First-principles data

formula	symmetry	system	theory	remark	surface energy [J/m²]
CoPt<sub>5</sub>(0 1 0) surface	No. 65	17.4 Å thick layer	MEAM (force field)	-	2.33
WMoSiGe<sub>3</sub>(0 1 0) surface	No. 8	9.8 Å thick layer	MACE-MPA-0 (machine-learned potential)	-	1.98
Mg<sub>2</sub>PdAl(0001) surface	No. 194	8.6 Å thick layer	vdW-DF-C09	doubtful: it includes the strain energy of another functional's geometry	1.11
Hf<sub>2</sub>CSi(11-20) surface	No. 194	4.9 Å thick layer	PET-OMat-S (machine-learned potential)	-	2.06
CdZn<sub>4</sub>Te<sub>5</sub>(1 0 0) surface	No. 82	9.7 Å thick layer	PET-OMat-S (machine-learned potential)	-	0.45
Ca2Ni	Cmcm	(001) surface, 9.9 Å film	HISS	doubtful: it includes the strain energy of another functional's geometry	0.60
CsNa<sub>2</sub>H<sub>2</sub>F(0 1 0) surface	No. 71	4.6 Å thick layer	PBEsol	-	0.20
Zr4CoPt	P4/mcc	(101) surface, 6.2 Å film	HSE03	doubtful: it includes the strain energy of another functional's geometry	1.81
Zr3Ag5	P4/mmm	(110) surface, 4.7 Å film	PBEsol	-	1.36
K<sub>2</sub>CdSbH(0 1 0) surface	No. 11	4.8 Å thick layer	mBEEF	doubtful: it includes the strain energy of another functional's geometry	0.28
Au<sub>2</sub>Ag<sub>3</sub>Zn<sub>6</sub>(0 0 1) surface	No. 12	10.0 Å thick layer	WC	doubtful: it includes the strain energy of another functional's geometry	1.24
SrMg<sub>2</sub>O<sub>3</sub>(1 0 0) surface	No. 71	8.3 Å thick layer	PBEsol	-	1.46
Ir<sub>3</sub>RhAl<sub>4</sub>(1 0 0) surface	No. 139	8.4 Å thick layer	PET-OMAD-S (machine-learned potential)	-	2.05
scheelite-type LiBiF<sub>4</sub>(1 0 1) surface	-	4.8 Å thick layer	SevenNet-0 (machine-learned potential)	-	0.48
TiMnIrZn	F-43m	(110) surface, 4.2 Å film	LDA	doubtful: it includes the strain energy of another functional's geometry	2.17
Cs<sub>2</sub>SeCl<sub>6</sub>(1 1 0) surface	No. 225	7.3 Å thick layer	PBEsol	-	0.10
LaTlSSe	R3m	(11-20) surface, 4.3 Å film	SevenNet-0 (machine-learned potential)	-	0.41
LaNiAs2	P4/nmm	(100) surface, 5.9 Å film	PET-OMat-S (machine-learned potential)	-	0.86
Ti3TaAl2C2	P3m1	(11-20) surface, 7.6 Å film	r2SCAN	-	2.72
PbCdZn2Se4	I-4	(100) surface, 15.3 Å film	r2SCAN	-	0.31
Mg<sub>4</sub>Rh<sub>2</sub>Ag<sub>3</sub>(10-10) surface	No. 164	15.4 Å thick layer	mBEEF	doubtful: it includes the strain energy of another functional's geometry	1.40
YAuO(1 0 0) surface	No. 129	7.6 Å thick layer	SG4	doubtful: it includes the strain energy of another functional's geometry	1.00
Sr3CaZn2	P4mm	(110) surface, 10.9 Å film	r2SCAN	-	0.50
MgTi(1 0 1) surface	No. 129	10.9 Å thick layer	HSE06	doubtful: it includes the strain energy of another functional's geometry	1.45